Formula & Space group & System & Theory & Surface energy [J/m²] \\
\hline
TbNi2Si2 & I4/mmm & (112) surface, no spin & DFT-r2SCAN & 1.82 \\
VGa4 & Im-3m & (110) surface & DFT-r2SCAN & 0.90 \\
Ti3BaS6 & P-31m & (10-11) slab & DFT-PBE & 0.51 \\
SnV3CsSb4 & P6/mmm & (0001) slab, different surface termination & r2SCAN+rVV10 & 0.40 \\